* NaAlH4 [I41/a], -4.5% biaxial strain in the (001) plane: PET-OMAD-S (machine-learned potential) total energy per atom referenced to zero strain 7.838 meV atom⁻¹, half-trace of the in-plane stress tensor (compression negative) -2.699 GPa
* ZrPtSe2Te2, 2D sheet, +3% in-plane biaxial strain: PET-OMAD-S (machine-learned potential) total energy per atom referenced to zero strain 13.48 meV atom⁻¹, average in-plane stress (tensile positive) 1.714 N/m